DFT results

compound	space group	case	functional	remark	result
quartz (SiO2)	P3_221, trigonal	(H(i) + As(Si)) complex	r2SCAN	As_Si–H_i(+2) is lower with its parts further apart	transition level above valence band (+2/0) 1.15 eV
monoclinic HfO2	-	(F(i) + N(O)) complex	r2SCAN	N_O–F_i(0) can rearrange into a lower defect; N_O–F_i can rearrange into a lower defect	transition level above valence band (0/-2) 1.67 eV
trigonal HoLi3Sb2	P-3m1, trigonal	Va(Li) defect, Wyckoff position 1a (0, 0, 0)	HSE06	4f levels left out	transition level above valence band (0/-1) 0.00 eV; transition level below conduction band (0/-1) 0.14 eV
orthorhombic PdCuSbS3	P2_12_12_1, orthorhombic	Mg(Cu) defect	r2SCAN with HSE06 band edges	further charges may be stable	transition level above valence band (+1/0) 1.33 eV; transition level below conduction band (+1/0) 0.02 eV